First-principles data

Within r2SCAN meta-GGA, ZnGaAlSe₄ (I4̄, #82) is found to have an average volume per atom of 24.2 Å^3/atom.